β-Si3N4(0001) with 6.0 OH and 6.0 NH per nm², carrying the product of O-H* + Mo(NtBu)2(NMe2)2 → O-Mo(NtBu)2(NMe2)* + HNMe2, reaction Mo(NtBu)2(NMe2)* + H2 → MoH(NtBu)2* + HNMe2, simulation cell cross-section 1.50 nm² by r²SCAN+rVV10 (remark: the precursor's own reaction is doubtful; the reference surface relaxed to a lower form; the slab has a lower form) → H-N distance at the transition state (a bond that the reaction forms) 1.42 Å, Mo-H distance at the transition state (a bond that the reaction forms) 1.89 Å, H-H distance at the transition state (a bond that the reaction breaks) 0.98 Å, Mo-N distance at the transition state (a bond that the reaction breaks) 2.12 Å, lower bound on the transition state's imaginary frequency 1199 cm-1, zero-point correction to the transition-state energy (relative to the separated reactants) 0.12 eV
SiOCH, modeled as methylated amorphous SiO$_2$ with 2.8 Si-CH$_3$ and 1.4 OH per nm², bis(ethylcyclopentadienyl)ruthenium adsorbed on a full inhibitor layer of (3-aminopropyl)triethoxysilane (bound by APTES + H* → SiC7H18NO2* + C2H6O; 0.7 per nm²), simulation cell cross-section 1.45 nm² by transition-state theory on rev-vdW-DF2//r²SCAN+rVV10 (remark: not checked against measurements; one patch of a glass that a learned potential made; the slab may have a lower form; with estimated vibrations) → Arrhenius activation energy of molecular desorption (250 °C) 0.64 eV, log10 of the rate constant of molecular desorption in s⁻¹ (150 °C) 10.6, log10 of the rate constant of molecular desorption in s⁻¹ (250 °C) 12.1, log10 of the rate constant of molecular desorption in s⁻¹ (350 °C) 13.1
bare TiN(100), reaction C4H4N* + H2 → pyrrole + H* at a full inhibitor layer of pyrrole (bound by pyrrole → C4H4N* + ½ H2; 3.9 per nm²), 1.78 nm² cell, gas at 10 Pa by transition-state theory on r²SCAN+rVV10 (remark: this method missed its lab check on layers' densities and losses) → Arrhenius activation energy of desorption of the gaseous product (250 °C) 0.77 eV, log10 of the prefactor of desorption of the gaseous product in s⁻¹ (250 °C) 17.6, log10 of the rate constant of desorption of the gaseous product in s⁻¹ (250 °C) 10.3
aminated m-HfO$_2$(001) (3.8 μ-NH$_2$ and 3.8 μ-OH per nm²), reaction N-H* + Ru(EtCp)2 → N-Ru(EtCp)* + EtCpH (Ru(EtCp)2 = bis(ethylcyclopentadienyl)ruthenium), simulation cell cross-section 1.06 nm² by r²SCAN+rVV10 (remark: not checked against measurements; the slab has a lower form) → reaction energy (from the separated reactants to the adsorbed products) 0.93 eV, reaction energy (from the separated reactants to the separated products) 1.72 eV, desorption energy of the gaseous product 0.79 eV
Mo(110), with half a layer of O in threefold hollows (2×1), reaction [C6H6N]* + HfCl4 → Cl* + [C6H6N]HfCl3* at a full inhibitor layer of aniline (bound by aniline → C6H6N* + ½ H2; 3.9 per nm²), less one molecule per cell,, 1.82 nm² cell, gas at 10 Pa by transition-state theory on optB88-vdW//r²SCAN+rVV10 (remark: not checked against measurements; from a constrained structure, not a true saddle; the top may be a constrained point on the way into the layer; with estimated vibrations) → log10 of the rate constant of the reaction from the adsorbed state in s⁻¹ (250 °C) 4.6
bare Ru(0001), reaction [C5H7O2]* + Ru(cymene)(chd) → [C5H7O2]Ru(cymene)* + chd (Ru(cymene)(chd) = (1,3-cyclohexadiene)(p-cymene)ruthenium) at a full inhibitor layer of acetylacetone (enol) (bound by Hacac → C5H7O2* + ½ H2; 2.5 per nm²), 1.57 nm² cell, gas at 10 Pa by transition-state theory on optB88-vdW//r²SCAN+rVV10 (remark: not checked against measurements; from a constrained structure, not a true saddle; other bonds change too; the products lie above the transition state; with estimated vibrations) → log10 of the net rate per site in s⁻¹, ignoring competing reactions (150 °C) -21.6, log10 of the net rate per site in s⁻¹, ignoring competing reactions (250 °C) -17.1, log10 of the net rate per site in s⁻¹, ignoring competing reactions (350 °C) -14.1
0.50 ML O/W(110) in the (2×1) phase (3-fold hollow sites), reaction MoO2Cl2 → MoO2Cl* + Cl*, 1.13 nm² surface unit cell, gas-phase pressure of 10 Pa by transition-state theory on optB88-vdW//r²SCAN+rVV10 (remark: r2SCAN+rVV10 missed its lab check on sticking probabilities; a bond of the adsorbed molecule is much longer than in the gas; a lower path may exist; a structure isn't fully relaxed; other bonds change too) → Arrhenius activation energy of the reaction from the adsorbed state (250 °C) 0.25 eV, log10 of the rate constant of the reaction from the adsorbed state in s⁻¹ (250 °C) 11.0, log10 of the forward rate per site in s⁻¹, ignoring the reverse reaction (250 °C) 4.2
amorphous Al$_2$O$_3$ film surface with an areal OH density of 7.2/nm², reaction [C6H5O3P]H* + MoCl5 → [C6H5O3P]MoCl4* + HCl at a full inhibitor layer of phenylphosphonic acid (bound by PhPO3H2 + OH* → PC6H6O3* + H2O; 3.6 per nm²), 1.11 nm² surface unit cell, gas-phase pressure of 10 Pa by transition-state theory on HSE06-D3(BJ)//r²SCAN+rVV10 (remark: not checked against measurements; a chelated product may be lower; one patch of a glass that a learned potential made; the slab has a lower form; with estimated vibrations) → log10 of the net rate per site in s⁻¹, ignoring competing reactions (250 °C) -13.5, log10 of the net rate per site in s⁻¹, ignoring competing reactions (400 °C) -11.0, log10 of the net rate per site in s⁻¹, ignoring competing reactions (550 °C) -9.4
clean Cu(110), reaction Hf(NMe2)4 → C8H23HfN4* + H* (by C-H scission; Hf(NMe2)4 = tetrakis(dimethylamido)hafnium) at a full inhibitor layer of aniline (bound by aniline → C6H6N* + ½ H2; 3.7 per nm²), simulation cell cross-section 1.08 nm² by rev-vdW-DF2//r²SCAN+rVV10 (remark: not checked against measurements) → transition-state energy (relative to the separated reactants) 0.65 eV, activation barrier (from the adsorbed state) 1.31 eV, reaction energy (from the separated reactants to the adsorbed products) 0.19 eV
Cl-passivated Si(100)-2×1 with each dimer atom bonded to one Cl, reaction Hf(MeCp)2Me(OMe) → HfC13H17O(Cl)* + CH3* (in which the surface's Si-Cl bond parts, with what it took from the surface in brackets; Hf(MeCp)2Me(OMe) = methoxo(methyl)bis(methylcyclopentadienyl)hafnium), 1.18 nm² surface unit cell, gas-phase pressure of 10 Pa by transition-state theory on HSE06-D3(BJ)//r²SCAN+rVV10 (remark: r2SCAN+rVV10 missed its lab check on sticking probabilities; a product has no bond to the surface, and might desorb; with estimated vibrations) → log10 of the net rate per site in s⁻¹, ignoring competing reactions (150 °C) -17.3, log10 of the net rate per site in s⁻¹, ignoring competing reactions (250 °C) -14.6, log10 of the net rate per site in s⁻¹, ignoring competing reactions (350 °C) -12.7, log10 of the net rate per site in s⁻¹, ignoring competing reactions (450 °C) -11.3
product state of O-H* + MoOF$_4$ → O-MoOF$_3$* + HF on hydroxylated monoclinic ZrO$_2$($\bar{1}$11) (4.5 bridging OH nm⁻²), reaction MoOF3* + H2 → MoHOF2* + HF, 1.33 nm² surface unit cell, gas-phase pressure of 10 Pa by transition-state theory on r²SCAN+rVV10 (remark: not checked against measurements; includes a rearrangement of the surface; the saddle may be that of another motion) → log10 of the net rate per site in s⁻¹, ignoring competing reactions (150 °C) -13.6, log10 of the net rate per site in s⁻¹, ignoring competing reactions (250 °C) -10.2, log10 of the net rate per site in s⁻¹, ignoring competing reactions (350 °C) -8.1, log10 of the net rate per site in s⁻¹, ignoring competing reactions (450 °C) -6.6
hydroxylated rutile SnO2(110), with 4.7 terminal OH and 4.7 bridging OH per nm², reaction O-H* + MoO2Cl2 → O-MoO2Cl* + HCl, 1.29 nm² cell by ωB97M-V//r²SCAN+rVV10 (remark: not checked against measurements; sensitive to the slab's thickness) → reaction energy (from the separated reactants to the adsorbed products) -0.64 eV, reaction energy (from the separated reactants to the separated products) -0.42 eV, desorption energy of the gaseous product 0.22 eV
clean Rh(111), tetrakis(dimethylamido)hafnium adsorbed on a full inhibitor layer of (dimethylamino)trimethylsilane (bound by SiMe3(NMe2) → SiC5H14N* + ½ H2; 2.0 per nm²), simulation cell cross-section 0.99 nm² by r²SCAN+rVV10 (remark: not checked against measurements; r2SCAN+rVV10's magnetism here may be an artefact) → molecular adsorption energy (negative if bound) -1.02 eV
amorphous MoO3 with 4.1 OH per nm² (a model of molybdenum's native oxide), carrying the product of MoOCl4 → MoOCl3* + Cl*, reaction MoOCl3* + H2 → MoHOCl2* + HCl, simulation cell cross-section 1.46 nm² by r²SCAN+rVV10 (remark: not checked against measurements; a higher saddle may lie on the way; a lower path may exist; one patch of a glass that a learned potential made; the precursor's own reaction is doubtful) → activation barrier (from the adsorbed state) 1.34 eV, transition-state energy (relative to the separated reactants) 1.31 eV
pristine cubic TaN(100), distorted, tetrakis(dimethylamido)hafnium adsorbed on a full inhibitor layer of 3-hexyne (bound by hexyne → C6H9* + ½ H2; 3.2 per nm²), simulation cell cross-section 1.54 nm² by rev-vdW-DF2//r²SCAN+rVV10 (remark: not checked against measurements; its electronic state is in doubt; the ideal slab's distortion is peculiar to this cell) → molecular adsorption energy (negative if bound) -0.69 eV
w-CoO(0001) with a bridging OH density of 5.7 × 10¹⁴ cm⁻² (Co native oxide model), reaction C2H5O* → C2H4 + OH* at a full inhibitor layer of ethanol (bound by EtOH + OH* → C2H5O* + H2O; 5.7 per nm²), simulation cell cross-section 1.40 nm² by transition-state theory on optB88-vdW//r²SCAN+rVV10 (remark: r2SCAN+rVV10 missed its lab check on layers' densities and losses; the initial surface has a lower form; the loss may only thin the layer; the reference surface relaxed to a lower form; this method nearly closes the oxide's gap; with estimated vibrations) → log10 of the net rate per site in s⁻¹, ignoring competing reactions (150 °C) -9.5, log10 of the net rate per site in s⁻¹, ignoring competing reactions (250 °C) -5.1, log10 of the net rate per site in s⁻¹, ignoring competing reactions (350 °C) -2.1, log10 of the net rate per site in s⁻¹, ignoring competing reactions (450 °C) 0.0